Calculated properties

formula & space group & system & theory & remark & result \\
\hline
tetragonal NiSrGeN & P4/nmm & - & r2SCAN meta-GGA & doubtful & density of electronic states g(E) within roughly 0.2 eV on either side of the Fermi level 0.266 states/eV per atom \\
trigonal GaZn2Y3 & P-3m1 & - & HSE06 hybrid DFT & - & density of electronic states g(E) within roughly 0.2 eV on either side of the Fermi level 0.590 states/eV per atom \\
rhombohedral Zn2RhCa & R3m & on the lattice of CaAgZn2 & DFT (PBEsol) & - & density of electronic states g(E) within roughly 0.2 eV on either side of the Fermi level 0.544 states/eV per atom; average Fermi velocity 4.755 10⁵ m/s; direction-averaged ωp 4.879 eV; intraband plasma energy for polarisation parallel to the basal plane 5.473 eV; intraband plasma energy for polarisation parallel to the c axis 3.390 eV; ⟨ρλ⟩ (orientational average) 13.14 10⁻¹⁶ Ω m² \\
CrSi2-type TaGe2 & - & - & rSCAN & - & density of electronic states g(E) within roughly 0.2 eV on either side of the Fermi level 0.360 states/eV per atom \\